Calculated properties

rev-vdW-DF2 run on Cu2MoSe4 (space group P-42m), atomically thin sheet, 2 layers finished: EA = 4.52 eV